Simulation summary

BiRu2O6 in P-31m, no. 162, (0001) in-plane biaxial strain of +1%
functional: OFR2
cell volume per atom: 12.5 Å3/atom

In7Pd3 in Im-3m, no. 229, -1.2% uniaxial strain parallel to [001]
functional: r²SCAN
remark: doubtful
DOS near E_F (about ±0.4 eV): 0.270 states/eV per atom

InMo3O9 in P6mm, no. 183, +2.4% uniaxial strain parallel to [0001]
functional: r²SCAN
calculated E_g: 0.00 eV

Zn2K2Rb2SiGe in Cm, no. 8, ordering with Cm symmetry, 50% of pairs unlike
functional: PET-MAD-S 1.6 (machine-learned potential)
enthalpy of formation: -0.15 eV atom⁻¹